Computed values

SnO containing 10^18.21 Tl atoms/cm³, grown at 550 °C and anion richness 1 (0 = anion-poor, 1 = anion-rich) by VASP (PBEsol) (remark: in holes, at the solubility limit) → log10 of the doping limit in cm⁻³ 19.76
GaAs containing 10^20.6 Be atoms/cm³, grown at 1000 °C and anion richness 0.67 (0 = anion-poor, 1 = anion-rich) by VASP (PBEsol with hybrid band edges) (remark: in holes, at the solubility limit) → log10 of the doping limit in cm⁻³ 20.36
3C polytype of SiC containing 10^18.05 Al dopant atoms/cm³ after growth at 1400 °C with anion share 1 by VASP (PBEsol with hybrid band edges) (remark: in holes, at the solubility limit) → log10 of the doping limit in cm⁻³ 18.85
WS<sub>2</sub> containing 10^20.27 Nb atoms/cm³, grown at 900 °C and anion richness 0.4 (0 = anion-poor, 1 = anion-rich) by our DFT code (r2SCAN) (remark: in holes, at the solubility limit) → log10 of the doping limit in cm⁻³ 20.47